First-principles data

Au_Ag in AgHf2S4 (Fd-3m, no. 227) (25% Au doping) was studied in HISS, where its DOS near EF (about ±0.4 eV) equals 0.321 states/eV per atom. BiZrHf (Pnma, no. 62) was studied in PBEsol, where its DOS near EF (about ±0.4 eV) equals 0.777 states/eV per atom, its modulus of rigidity (Hill average) equals 41.47 GPa, its Young's modulus E in the Hill approximation equals 110.3 GPa, its Poisson's ratio from the Hill-averaged bulk and shear moduli equals 0.330, its aggregate compressional wave velocity VP equals 3.755 km/s and its transverse sound velocity vt of the polycrystalline aggregate equals 1.890 km/s.